Crystal & System & Method & Remark & Result \\
\hline
indium interstitial near the heterointerface of an amorphous Al$_{2}$O$_{3}$ film on amorphous InGa$_{3}$Zn$_{2}$O$_{8}$ & 2.8 Å into the amorphous InGa3Zn2O8 from interface 1, bonded to 6 O at charge +3, bonded to 1 Ga + 3 O at charge +1 & TASK & one site in one model; the glass itself may hold the carrier; includes a wider rearrangement of the stack; not converged with the cell's size; the same calculation in HSE06 missed its lab check & transition level above valence band of amorphous InGa3Zn2O8 (+3/+1) 2.00 eV \\
nitrogen substituting for oxygen near the interface of amorphous HfO$_{2}$ on amorphous InGa$_{3}$Zn$_{2}$O$_{8}$ & 2.3 Å deep in the a-InGa$_{3}$Zn$_{2}$O$_{8}$ layer measured from interface 1, bonded to 2 Ga and 1 In & HISS & one site in one model; a metastable level in HSE06; the glass itself may hold the carrier; includes a wider rearrangement of the stack; not converged with the cell's size; its depth differs with its charge; the same calculation in HSE06 missed its lab check & transition level above valence band of amorphous InGa3Zn2O8 (+4/+3) 2.96 eV \\